Relaxed structures from a DFT study of interstitial N at the threading screw (c-type) dislocation in AlN (P63mc)

They can include metastable forms and reference structures, such as a clean host or a free molecule. Learned potentials proposed many of the starting structures, and made any amorphous part.

The defect in the dipole's cell (Al336N337, charge -1), relaxed in r2SCAN:
673
Lattice="17.0646 -18.8737 2.4891 20.2065 18.8737 -2.4891 0 0 9.9566" pbc="T T T"
N 26.648 11.671 -1.413
N 15.84 14.356 -1.36
N 17.378 11.682 -1.348
N 20.462 11.694 -1.215
N 23.556 11.691 -1.237
N 18.918 14.409 -1.133
N 22.015 14.402 -1.066
Al 14.23 9.908 -1.031
Al 26.674 9.866 -0.863
Al 15.794 12.567 -0.855
Al 15.796 7.232 -0.821
Al 17.348 9.894 -0.773
N 20.463 17.111 -0.832
Al 25.111 7.183 -0.723
Al 20.451 9.891 -0.654
Al 23.56 9.885 -0.684
Al 25.123 12.572 -0.676
Al 18.894 7.195 -0.639
Al 22.001 7.191 -0.604
Al 18.899 12.592 -0.644
Al 22.01 12.585 -0.583
Al 17.339 15.29 -0.569
Al 17.338 4.508 -0.543
Al 23.557 4.493 -0.479
Al 20.442 4.499 -0.443
Al 20.456 15.281 -0.419
Al 18.89 1.81 -0.209
Al 21.998 1.804 -0.187
N 31.224 1.758 -0.14
N 4.921 4.513 -0.118
Al 32.843 0.837 0.15
Al 1.811 0.884 0.062
Al 4.905 0.884 0.076
Al 35.973 0.877 0.083
N 7.983 4.625 0.092
Al 14.114 -0.925 0.21
Al 23.524 -0.88 0.156
Al 7.944 0.93 0.245
N 9.333 2.084 0.171
N 32.822 4.478 0.178
Al 26.576 -0.89 0.351
N 29.975 1.023 0.389
N 9.599 7.22 0.402
Al 15.766 -3.585 0.505
Al 6.459 3.601 0.472
N 11.156 9.908 0.543
N 11.069 -4.514 0.605
N 29.796 -4.476 0.65
Al 25.088 -3.571 0.559
Al 29.789 -1.107 0.595
N 11.157 4.516 0.589
Al 11.059 1.5 0.675
N 29.675 4.432 0.695
Al 12.666 -3.538 0.831
Al 7.982 6.36 0.805
N 12.707 7.216 0.76
Al 26.624 -6.29 0.9
Al 31.31 3.505 0.876
Al 9.449 3.781 0.88
N 28.187 7.169 0.902
N 14.258 9.91 0.871
Al 28.14 -3.633 0.961
N 31.511 -1.876 1.007
N 12.864 1.968 1.044
N 26.637 9.866 1.037
N 15.811 12.606 1.038
N 7.983 -4.496 1.057
N 14.273 4.56 1.104
N 15.811 7.217 1.079
N 17.36 9.904 1.125
Al 11.132 -6.299 1.184
N 9.565 -1.746 1.221
N 26.566 4.511 1.17
Al 11.117 6.317 1.167
N 25.066 7.195 1.172
N 20.448 9.898 1.246
N 23.539 9.897 1.216
N 25.098 12.59 1.227
Al 9.574 -9.01 1.326
Al 29.745 -6.261 1.252
N 4.909 -4.482 1.341
Al 29.773 6.232 1.289
N 18.893 7.186 1.261
N 21.983 7.187 1.297
Al 12.672 9.014 1.314
N 18.91 12.612 1.255
N 22.002 12.603 1.316
N 17.364 15.326 1.322
N 17.333 4.477 1.357
N 23.513 4.481 1.422
Al 9.568 -3.628 1.512
N 6.437 -1.779 1.521
N 20.423 4.477 1.458
Al 28.224 8.96 1.479
Al 14.223 11.707 1.455
N 20.46 15.306 1.479
Al 8.02 -6.312 1.555
Al 31.31 -3.597 1.558
N 34.417 -1.73 1.562
N 15.754 1.749 1.594
N 24.958 1.769 1.633
N 27.843 1.801 1.602
Al 12.697 3.688 1.563
Al 14.231 6.353 1.578
Al 15.784 9.017 1.616
N 3.36 -1.771 1.651
N 18.856 1.77 1.691
N 21.939 1.771 1.714
Al 28.107 3.642 1.707
Al 26.638 6.305 1.672
Al 25.099 8.984 1.733
Al 26.656 11.641 1.67
Al 17.339 11.698 1.727
Al 15.772 14.404 1.678
Al 17.327 6.302 1.821
Al 18.889 8.994 1.799
Al 21.996 8.991 1.842
Al 23.555 11.683 1.841
Al 6.474 -3.615 1.912
Al 15.762 3.61 1.926
Al 20.435 6.295 1.928
Al 23.541 6.295 1.889
Al 20.445 11.691 1.86
Al 18.885 14.393 1.942
N 17.292 -0.932 2.008
N 20.411 -0.926 2.009
N 1.809 0.926 1.962
N 4.909 0.93 1.982
N 35.961 0.939 1.977
Al 25.071 3.598 2.014
Al 22.004 14.38 2.01
Al 3.363 -3.602 2.062
N 14.087 -0.978 2.13
N 23.512 -0.933 2.064
N 7.948 0.939 2.109
N 32.758 1.009 2.07
Al 18.869 3.602 2.094
Al 21.974 3.6 2.121
Al 7.889 -0.889 2.218
N 26.565 -0.946 2.224
Al 32.785 -0.912 2.172
Al 10.678 -0.727 2.199
Al 29.299 0.791 2.173
Al 14.124 0.948 2.199
Al 20.445 17.072 2.241
N 18.876 -14.373 2.313
N 18.865 -3.613 2.276
N 21.979 -3.614 2.302
Al 1.805 -0.908 2.35
Al 4.9 -0.912 2.323
Al 35.961 -0.903 2.326
N 15.75 -14.378 2.394
N 15.748 -3.622 2.4
Al 17.3 0.91 2.354
Al 20.403 0.909 2.398
Al 23.472 0.908 2.414
Al 26.41 0.879 2.38
N 10.967 0.99 2.43
N 6.478 3.624 2.378
N 17.318 -11.69 2.504
N 20.431 -11.675 2.479
N 18.874 -8.99 2.521
N 17.316 -6.303 2.5
N 20.428 -6.294 2.451
N 25.09 -3.618 2.462
N 23.527 -11.636 2.603
N 15.765 -9.009 2.632
N 21.982 -8.972 2.558
N 23.544 -6.296 2.552
N 29.67 -0.965 2.557
N 14.197 -11.691 2.681
N 25.103 -8.978 2.74
N 14.206 -6.348 2.696
N 12.637 -3.689 2.736
Al 15.736 -1.771 2.74
Al 18.861 -1.783 2.685
Al 21.969 -1.785 2.715
Al 3.359 1.783 2.655
Al 34.395 1.773 2.723
N 9.554 3.7 2.739
N 8.028 6.334 2.705
Al 17.323 -15.296 2.847
Al 20.428 -15.293 2.839
N 26.654 -6.299 2.8
N 28.192 -3.643 2.838
Al 6.439 1.788 2.765
N 31.302 3.693 2.757
N 12.639 -9.008 2.887
Al 20.426 -4.477 2.932
Al 25.062 -1.788 2.859
Al 14.216 -15.308 3.003
Al 18.881 -12.597 3.021
N 11.068 -11.709 2.997
Al 17.325 -4.483 2.979
Al 23.531 -4.478 3.027
Al 9.493 1.853 3.04
Al 4.913 4.49 2.957
Al 15.776 -12.604 3.119
Al 21.976 -12.58 3.073
Al 17.335 -9.903 3.141
Al 20.431 -9.884 3.108
Al 18.882 -7.185 3.078
Al 21.979 -7.171 3.11
N 11.085 -6.315 3.084
N 11.158 6.286 3.068
Al 23.521 -9.857 3.225
N 9.535 -9.006 3.224
Al 15.79 -7.213 3.198
N 29.781 -6.264 3.156
Al 14.241 -4.548 3.184
Al 28.192 -1.79 3.16
Al 7.98 4.53 3.223
Al 32.899 4.526 3.229
N 29.741 6.289 3.189
N 12.709 8.983 3.215
Al 14.229 -9.906 3.321
Al 25.08 -7.176 3.287
Al 26.619 -4.487 3.298
Al 12.727 -1.966 3.324
Al 31.37 1.958 3.314
Al 12.668 -12.611 3.365
N 9.429 -3.732 3.382
N 28.193 8.977 3.379
N 14.269 11.681 3.354
Al 26.637 -9.859 3.476
Al 12.679 -7.218 3.48
N 7.962 -6.34 3.456
N 31.314 -3.515 3.457
N 12.666 3.526 3.462
N 28.06 3.8 3.548
N 14.246 6.279 3.473
Al 9.567 7.207 3.473
N 15.808 8.982 3.515
Al 11.12 -9.923 3.625
Al 28.191 -7.163 3.582
N 26.591 6.345 3.573
N 25.076 8.999 3.633
Al 11.126 9.907 3.624
N 17.378 11.675 3.623
N 26.639 11.662 3.571
N 15.866 14.361 3.559
Al 11.103 -4.526 3.67
Al 29.719 -4.468 3.739
Al 11.073 4.507 3.687
N 17.343 6.272 3.72
N 18.906 8.976 3.698
N 21.996 8.985 3.743
N 23.552 11.699 3.742
Al 9.569 -7.226 3.842
N 6.436 -3.581 3.822
N 10.967 -1.377 3.8
N 29.617 1.454 3.787
N 15.779 3.565 3.817
Al 29.757 4.499 3.778
N 20.438 6.274 3.828
N 23.526 6.281 3.791
N 20.462 11.691 3.761
N 18.925 14.396 3.844
N 25.062 3.58 3.925
Al 12.662 7.204 3.85
N 22.019 14.404 3.912
N 3.348 -3.574 3.962
N 18.875 3.574 3.993
N 21.969 3.573 4.021
Al 28.218 7.184 3.968
Al 14.227 9.897 3.951
N 7.912 -0.871 4.066
N 32.807 -0.821 4.072
N 14.117 0.866 4.114
Al 26.665 9.866 4.119
Al 15.801 12.574 4.105
N 20.479 17.106 4.142
Al 7.971 -4.604 4.172
Al 9.291 -2.062 4.203
Al 31.101 -1.723 4.168
N 1.804 -0.878 4.248
N 4.89 -0.877 4.223
N 35.966 -0.868 4.218
N 17.297 0.876 4.247
N 26.506 0.851 4.217
Al 27.918 2.049 4.229
Al 14.193 4.495 4.158
Al 15.773 7.199 4.157
Al 17.341 9.885 4.201
N 20.41 0.88 4.297
N 23.496 0.879 4.315
Al 12.454 1.771 4.274
Al 26.59 4.606 4.305
Al 18.881 7.19 4.337
Al 25.081 7.222 4.26
Al 20.445 9.889 4.323
Al 23.55 9.898 4.296
Al 18.901 12.582 4.332
Al 25.122 12.577 4.302
Al 4.905 -4.507 4.419
Al 17.307 4.498 4.433
Al 21.988 7.195 4.375
Al 22.008 12.587 4.395
Al 17.352 15.266 4.408
Al 20.424 4.498 4.535
Al 23.53 4.5 4.497
N 15.802 -1.827 4.636
N 18.888 -1.812 4.584
N 22.002 -1.81 4.615
Al 34.353 -1.786 4.596
N 3.395 1.812 4.556
Al 15.699 1.805 4.613
N 34.489 1.838 4.612
Al 20.462 15.277 4.556
N 17.324 -15.257 4.746
N 20.435 -15.259 4.739
Al 3.352 -1.809 4.735
Al 6.438 -1.812 4.657
N 6.528 1.812 4.667
N 20.442 -4.496 4.833
N 25.145 -1.81 4.76
Al 18.851 1.808 4.763
Al 21.961 1.809 4.803
Al 25.052 1.807 4.782
N 14.207 -15.246 4.894
N 18.885 -12.575 4.921
N 17.331 -4.509 4.878
N 23.565 -4.495 4.93
N 9.708 1.86 4.898
N 4.948 4.504 4.86
N 15.77 -12.573 5.018
N 21.993 -12.565 4.975
N 17.334 -9.896 5.041
N 20.441 -9.879 5.009
N 18.887 -7.194 4.979
N 21.998 -7.181 5.011
Al 1.834 0.885 5.04
Al 17.318 -17.09 5.143
N 23.548 -9.865 5.125
N 15.791 -7.231 5.096
N 14.267 -4.621 5.08
N 28.371 -1.806 5.077
Al 17.344 -0.883 5.08
Al 20.441 -0.884 5.087
Al 23.559 -0.882 5.143
Al 4.945 0.881 5.065
Al 36.015 0.887 5.052
N 31.621 2.112 5.123
N 8.063 4.522 5.114
N 32.927 4.627 5.124
N 14.215 -9.883 5.22
N 25.115 -7.188 5.187
N 26.689 -4.5 5.193
N 12.913 -2.081 5.158
Al 14.303 -0.929 5.236
Al 8.137 0.924 5.174
Al 32.983 0.936 5.2
N 12.659 -12.542 5.254
Al 26.745 -0.886 5.286
Al 18.881 -14.394 5.391
N 26.67 -9.877 5.375
N 12.652 -7.216 5.383
Al 18.889 -3.578 5.356
Al 21.995 -3.575 5.382
N 9.613 7.207 5.371
Al 15.779 -14.397 5.475
N 11.094 -9.9 5.525
N 28.236 -7.189 5.483
Al 20.438 -6.273 5.53
Al 15.791 -3.599 5.466
Al 6.485 3.584 5.467
N 11.159 9.898 5.523
Al 17.338 -11.699 5.582
Al 20.432 -11.684 5.557
Al 18.887 -8.985 5.598
Al 21.982 -8.968 5.638
Al 17.342 -6.289 5.574
Al 23.543 -6.268 5.633
N 11.091 -4.514 5.57
N 29.814 -4.502 5.636
Al 25.107 -3.569 5.551
Al 29.875 1.49 5.594
N 11.179 4.509 5.581
Al 23.519 -11.66 5.69
Al 15.799 -9.009 5.711
N 9.541 -7.213 5.743
Al 11.185 -1.504 5.654
N 29.76 4.499 5.675
N 12.704 7.201 5.747
Al 14.239 -11.683 5.754
Al 25.087 -8.97 5.818
Al 14.269 -6.357 5.788
Al 9.584 3.534 5.802
Al 8.023 6.304 5.776
N 14.261 9.89 5.849
Al 26.647 -6.27 5.875
Al 12.799 -3.779 5.865
Al 28.216 -3.527 5.891
Al 31.468 3.757 5.912
N 28.192 7.193 5.872
Al 12.68 -9.008 5.964
N 9.378 -1.968 6.016
N 14.263 4.491 6.04
N 26.648 9.891 6.019
N 15.859 12.535 6.007
Al 11.127 -11.696 6.079
Al 11.132 -6.314 6.148
N 7.971 -4.56 6.076
N 31.402 -1.814 6.106
N 28.053 1.941 6.065
N 15.807 7.193 6.052
N 17.372 9.873 6.101
N 12.679 1.74 6.211
N 26.608 4.545 6.204
Al 11.115 6.295 6.157
N 18.899 7.177 6.238
N 25.078 7.206 6.161
N 20.456 9.89 6.225
N 23.545 9.902 6.197
N 18.926 12.593 6.235
N 25.111 12.602 6.202
Al 9.576 -9.008 6.301
Al 29.743 -6.27 6.251
N 4.909 -4.474 6.319
N 17.337 4.479 6.335
Al 29.783 6.278 6.265
N 21.991 7.184 6.277
Al 12.675 9.002 6.294
N 22.014 12.602 6.295
N 17.402 15.291 6.32
N 20.438 4.473 6.436
N 23.535 4.473 6.397
Al 14.238 11.688 6.424
Al 9.547 -3.688 6.538
Al 31.344 -3.638 6.49
N 34.464 -1.779 6.496
N 15.809 1.777 6.517
Al 12.678 3.624 6.496
Al 14.227 6.308 6.532
Al 28.231 8.979 6.457
N 20.483 15.303 6.456
Al 8.015 -6.351 6.557
N 3.378 -1.768 6.636
N 6.486 -1.75 6.554
Al 28.187 3.629 6.637
Al 15.785 8.997 6.59
Al 26.68 11.676 6.648
N 18.886 1.772 6.664
N 21.992 1.771 6.701
N 25.12 1.756 6.673
Al 26.658 6.331 6.675
Al 25.109 8.998 6.715
Al 17.366 11.656 6.709
Al 15.859 14.284 6.696
Al 17.331 6.299 6.799
Al 18.899 8.981 6.778
Al 22.005 8.989 6.821
Al 20.461 11.683 6.84
Al 23.569 11.689 6.82
Al 6.481 -3.609 6.891
Al 30.073 -0.919 6.929
N 1.843 0.926 6.94
Al 15.771 3.613 6.904
Al 20.443 6.291 6.907
Al 23.552 6.292 6.866
Al 18.922 14.374 6.924
N 17.355 -17.056 7.04
Al 3.369 -3.599 7.044
N 17.34 -0.93 6.986
N 20.444 -0.923 6.987
N 23.565 -0.927 7.036
N 4.957 0.932 6.96
N 36.028 0.932 6.955
Al 25.109 3.604 7.001
Al 22.025 14.38 6.989
N 14.297 -0.942 7.101
Al 32.95 -0.906 7.14
N 33.023 0.928 7.054
N 8.161 0.977 7.094
Al 18.882 3.603 7.069
Al 21.994 3.6 7.105
Al 8.117 -0.947 7.164
N 26.764 -0.946 7.2
Al 11.576 0.712 7.189
N 30.094 0.794 7.193
Al 14.361 0.885 7.213
Al 20.48 17.069 7.222
N 18.895 -14.372 7.291
N 18.883 -3.611 7.256
N 21.996 -3.608 7.281
Al 1.823 -0.908 7.327
Al 4.938 -0.909 7.306
Al 35.988 -0.91 7.295
Al 17.347 0.912 7.328
Al 26.805 0.974 7.292
N 15.784 -14.361 7.374
N 20.437 -6.294 7.43
N 15.772 -3.623 7.372
N 25.116 -3.605 7.446
N 11.272 -1.005 7.417
Al 20.442 0.911 7.375
Al 23.565 0.912 7.385
N 6.501 3.622 7.363
N 17.333 -11.682 7.482
N 20.444 -11.679 7.458
N 18.884 -8.989 7.499
N 21.994 -8.98 7.538
N 17.328 -6.303 7.475
N 23.553 -6.291 7.533
N 23.552 -11.668 7.587
N 15.778 -8.993 7.611
Al 3.39 1.784 7.631
N 14.23 -11.644 7.655
N 25.107 -8.989 7.717
N 14.224 -6.331 7.689
N 12.695 -3.703 7.725
Al 18.893 -1.781 7.667
Al 22.004 -1.777 7.69
Al 6.513 1.771 7.7
Al 34.492 1.777 7.729
N 9.612 3.686 7.707
N 8.041 6.345 7.668
Al 17.343 -15.293 7.826
Al 20.446 -15.294 7.817
N 26.659 -6.321 7.769
N 28.213 -3.683 7.788
Al 15.81 -1.787 7.762
Al 25.139 -1.749 7.791
N 31.353 3.616 7.776
N 12.648 -8.989 7.865
Al 20.44 -4.476 7.91
Al 31.418 1.725 7.898
Al 4.926 4.484 7.939
Al 14.244 -15.281 7.962
Al 18.891 -12.595 8
N 11.091 -11.67 7.985
N 11.091 -6.286 8.05
Al 17.341 -4.486 7.954
Al 23.546 -4.467 8.006
Al 12.754 -1.857 8.03
Al 15.79 -12.59 8.093
Al 21.989 -12.59 8.056
Al 17.343 -9.897 8.121
Al 20.438 -9.886 8.087
Al 18.89 -7.185 8.056
Al 21.987 -7.173 8.088
N 29.786 -6.286 8.15
N 11.162 6.31 8.059
Al 23.532 -9.877 8.203
N 9.541 -8.98 8.204
Al 15.803 -7.204 8.185
Al 14.271 -4.529 8.211
Al 8.008 4.546 8.152
Al 32.913 4.48 8.242
N 29.736 6.232 8.169
N 12.711 8.998 8.193
Al 14.244 -9.878 8.303
Al 25.083 -7.186 8.262
Al 26.629 -4.515 8.252
Al 9.524 1.964 8.295
N 14.269 11.689 8.325
Al 12.715 -12.534 8.356
N 31.484 -3.761 8.367
N 9.58 -3.53 8.437
Al 28.157 -1.939 8.368
N 12.818 3.728 8.365
N 14.286 6.335 8.433
N 28.198 8.958 8.358
Al 26.639 -9.874 8.452
Al 12.684 -7.201 8.455
N 8.002 -6.279 8.452
Al 9.569 7.214 8.456
N 15.818 9.003 8.491
Al 11.126 -9.895 8.608
Al 28.194 -7.173 8.567
N 29.927 -1.486 8.62
N 28.185 3.453 8.559
Al 11.145 4.525 8.647
N 26.641 6.266 8.568
N 25.094 8.977 8.612
Al 11.125 9.91 8.6
Al 11.174 -4.507 8.668
Al 29.778 -4.468 8.704
Al 29.792 4.42 8.746
N 17.355 6.282 8.702
N 18.912 8.979 8.679
N 22.002 8.982 8.721
Al 9.586 -7.201 8.833
N 6.468 -3.565 8.782
N 11.282 1.37 8.782
N 15.81 3.579 8.814
N 20.448 6.275 8.807
N 23.54 6.271 8.765
Al 12.678 7.222 8.816
N 3.37 -3.573 8.942
N 25.081 3.563 8.891
N 32.985 -0.885 9
N 18.896 3.575 8.969
N 21.989 3.574 9.003
Al 28.233 7.161 8.961
Al 8.052 -4.495 9.13
Al 31.566 -2.064 9.138
N 8.127 -0.866 9.079
N 14.336 0.867 9.059
Al 9.79 -1.771 9.238
N 1.832 -0.878 9.226
N 4.947 -0.875 9.199
N 36.011 -0.875 9.196
N 17.356 0.877 9.227
N 26.715 0.863 9.224
Al 12.956 2.06 9.188
Al 26.681 4.467 9.241
Al 14.274 4.602 9.157
N 20.439 0.879 9.272
N 23.543 0.872 9.273
Al 4.937 -4.496 9.394
N 3.363 1.814 9.53
Al 6.544 -1.804 9.574
N 18.861 -1.81 9.567
N 21.977 -1.809 9.589
Al 34.45 -1.813 9.616
N 6.447 1.828 9.596
N 34.39 1.806 9.632
N 17.34 -15.257 9.727
N 20.45 -15.258 9.717
Al 3.39 -1.806 9.706
N 15.724 -1.812 9.663
N 25.077 -1.811 9.691
Al 15.807 1.811 9.654
Al 25.133 1.794 9.69
Al 28.299 1.75 9.67
N 20.428 -4.495 9.811
N 14.232 -15.254 9.867
N 18.887 -12.572 9.9
N 17.306 -4.501 9.857
N 23.549 -4.496 9.906
N 12.544 -1.863 9.888
N 15.772 -12.57 9.994
N 21.998 -12.569 9.956
N 17.326 -9.887 10.021
N 20.438 -9.879 9.988
N 18.876 -7.189 9.958
N 21.99 -7.181 9.988
Al 17.355 -17.091 10.124
N 23.545 -9.867 10.1
N 15.764 -7.204 10.082
N 14.188 -4.524 10.102
Al 17.307 -0.881 10.069
Al 20.423 -0.883 10.064
N 14.208 -9.886 10.203
N 25.102 -7.199 10.163
N 26.648 -4.543 10.154
N 28.049 -1.923 10.206
N 12.663 -12.574 10.256
Al 18.873 -3.578 10.333
Al 15.789 -14.393 10.447
Al 18.891 -14.392 10.369
N 26.668 -9.874 10.354
N 12.636 -7.211 10.353
Al 21.982 -3.575 10.358
Al 20.434 -11.684 10.535
N 11.089 -9.912 10.507
N 28.226 -7.186 10.468
Al 20.43 -6.273 10.508
Al 17.336 -11.693 10.56
Al 18.883 -8.983 10.577
Al 21.979 -8.968 10.614
Al 17.329 -6.282 10.557
Al 23.534 -6.27 10.608
Al 14.238 -11.69 10.741
Al 23.524 -11.661 10.66
Al 15.786 -8.995 10.691
N 9.543 -7.209 10.73
Al 25.08 -8.975 10.796
Al 14.227 -6.305 10.761
Al 12.673 -9.005 10.943
Al 11.119 -11.719 11.056
N 17.319 -17.061 12.025
